ordered Sc₀.₇₅Al₀.₁₂₅In₀.₁₂₅N (Cm, no. 8)
functional: DFT (r2SCAN)
remark: doubtful: it includes the strain energy of another functional's geometry
mixing energy relative to Sc₃InN₄ and Sc₃AlN₄ in the C2/m structure: 0.038 meV atom⁻¹